{"formula": "rhombohedral Y3Zn2Al7", "sg": "R-3m, rhombohedral", "case": "neutral Al_Zn center, 48-atom supercell, referenced to the pure elements", "xc": "DFT (r2SCAN)", "formation energy [eV]": 0.47}
{"formula": "tetragonal Sr2Zn5Sn3", "sg": "P4mm, tetragonal", "case": "neutral Sn_Zn center (next to 2 Sn and 2 Zn), 30-atom supercell, referenced to the pure elements", "xc": "DFT-PBEsol", "formation energy [eV]": 0.07}
{"formula": "monoclinic YPb2SbO6", "sg": "C2/m, monoclinic", "case": "neutral v_Sb center, 40-atom supercell, referenced to the pure elements", "xc": "DFT (r2SCAN)", "remark": "doubtful", "formation energy [eV]": 10.93}
{"formula": "hexagonal LaCu2Ga3", "sg": "P6/mmm, hexagonal", "case": "neutral Cu_Ga center, 36-atom supercell, referenced to the pure elements", "xc": "hybrid DFT (HSE06)", "remark": "doubtful: it includes the strain energy of another functional's geometry", "formation energy [eV]": 0.18}